Task: estimate the optB86b-vdW+U result for Ti6C3O2 (C2/m).
Answer: mean density of states in a window of roughly ±0.4 eV centred on EF 0.378 states/eV per atom

Task: estimate the DFT (PBEsol) result for Ti4GeSi (P4/mcc).
Answer: mean density of states in a window of roughly ±0.4 eV centred on EF 0.651 states/eV per atom, Voigt–Reuss–Hill shear modulus 102.2 GPa, polycrystalline Young's modulus (Hill) 248.0 GPa, single-crystal elastic constant C11 246.0 GPa, single-crystal elastic constant C12 98.23 GPa and single-crystal elastic constant C13 77.40 GPa

Q: What does DFT-LDA give for the (110) B2 YAl surface (7.6 Å film) (remark: doubtful: it includes the strain energy of another functional's geometry)?
A: The surface energy per unit area is 1.37 J/m2.

Task: estimate the PET-MAD-S 1.6 (machine-learned potential) result for the (10-10) FrKI2 surface (R-3m) (12.0 Å film).
Answer: surface energy per unit area 0.22 J/m2